First-principles data

compound & case & method & remark & result \\
\hline
H_i near the Al$_2$O$_3$/InP(001) interface with In termination & 4.4 Å into the amorphous Al2O3 from interface 1, the upper cation-terminated (001) face of InP against Al2O3, bonded to 1 O at charge +1, bonded to 2 Al at charge -1 & HISS & one site in one model; one charge is only metastable; its depth differs with its charge; the same calculation in HSE06 missed its lab check & ε(+1/0) − E$_{VBM}$, InP 4.61 eV; ε(+1/-1) − E$_{VBM}$, InP 2.73 eV \\
H_i near the HfO$_2$/InP(001) interface with In termination & 4.5 Å into the InP from interface 2, the lower cation-terminated (001) face of InP against HfO2, bonded to 1 H at charge +1, bonded to 1 In at charge -1 & TASK & one site in one model; a metastable level in HSE06; its depth differs with its charge; the same calculation in HSE06 missed its lab check & ε(0/-1) − E$_{VBM}$, InP 0.64 eV \\